Computed values

WMo2GeSi5 (Cm) by DFT-r2SCAN -> average of the 10 shortest interatomic distances from the W site 2.630 Å